First-principles data

At the r2SCAN molecular dynamics level, one impact of a neutral 25 eV Cl atom on Si(100)-2×1 fully covered by F-Si-Si-F dimers (normal-incidence trajectory, lateral offset 1.31 Å from Si (2.5 Å below top) and 0.63 Å from Si (3.9 Å below top), T = 0 K, depths from the top host atom (positive into the slab)) (remark: one trajectory, not a mean) shows an E_kin,proj(t = 0.8 fs) of 25.12 eV, an E_kin,proj(t = 6.2 fs) of 25.08 eV, an E_kin,proj(t = 11.6 fs) of 24.88 eV, an E_kin,proj(t = 17 fs) of 24.62 eV, an E_kin,proj(t = 22.4 fs) of 24.53 eV and an E_kin,proj(t = 27.9 fs) of 25.05 eV.

According to PBEsol on rescaled r2SCAN geometries, (0001) cleavage through a layer of substitutional Co on Ru sites in Ru (P63/mmc, #194) (Γ_Co = 7.9 nm⁻² (1 per 2 primitive 2D cells), cell charge q = 0, cleaved between atomic planes spaced by 2.13 Å) (remark: not checked against measurements; may be of another magnetic state) has a rigid ΔW_sep per Co atom (doped minus pure crystal) of -0.23 eV, a maximum traction under rigid separation (estimated at the r2SCAN peak-traction opening) of 40.1 GPa and a relative change in maximum cleavage stress with respect to the pristine crystal, estimated at the separation where the r²SCAN traction peaks of -4.7 %.